{"formula": "In4BiSb3", "sg": "No. 215", "xc": "r2SCAN", "energy of mixing ΔE_mix (reference states: InSb and InBi, both in space group F-43m) [meV/atom]": 3.831}